| crystal | space group | method | B0 [GPa] |
|---|---|---|---|
| Li5AgTa2Te8 | P-42m, tetragonal | r2SCAN | 9 |
| Al6As4O15 | C2/c | r2SCAN | 78 |
| SrInSn4 | Cmmm, orthorhombic | PBEsol | 42 |
| NbW3C3 | Pm-3m | PBEsol | 356 |
| Heusler YPd2Sn | - | PBEsol | 124 |
| LiCaPO4 (lithium calcium phosphate) | P31c, trigonal | PBEsol | 66 |
| KCuHgSiTe4 | P3_1, trigonal | r2SCAN | 30 |
| Hg5SeS4 | P3m1, trigonal | r2SCAN+rVV10 | 59 |
| Cs6InSb3 | P2_1/m, monoclinic | r2SCAN+rVV10 | 15 |
| Cs2SnP2 | Ibam, orthorhombic | r2SCAN | 19 |
| Li2CN2 (lithium cyanamide) | R-3, rhombohedral | r2SCAN | 32 |
| FeNbO4 (iron(III) niobate) | Pmmn, orthorhombic | r2SCAN+U | 214 |